Computed values

- unsupported c-ZrO2(111) film (P-43m, 5 cation layers), at -6% biaxial strain, bare, held to its symmetry: one-shot HSE06 on r2SCAN+rVV10 orbitals and geometries (remark: not checked against measurements; keeps its phase only while its symmetry is held; the k-mesh can miss a band edge) ionization potential E_vac − E_VBM at the positively polarized surface 8.06 eV, IE of the P⁻ face 8.24 eV, E_vac − E_CBM at the positive polar face 2.63 eV, P− surface electron affinity 2.81 eV, calculated electronic band gap (counting any surface states) 5.43 eV
- a free-standing (001) film of 6 cation layers cut from tetragonal (P42/nmc) HfO2, indexed on a 3.6 × 3.6 × 5.2 Å cell, in-plane lattice relaxed, with areas as cut, bare: r2SCAN+rVV10 (remark: not checked against measurements; the film left that phase as it relaxed, and what it became depends on the search; the k-mesh can miss a band edge) VBM depth below the mean vacuum level of the two faces 8.48 eV, depth of the conduction band minimum below the vacuum level, averaged over both faces 3.80 eV, calculated electronic band gap (counting any surface states) 4.69 eV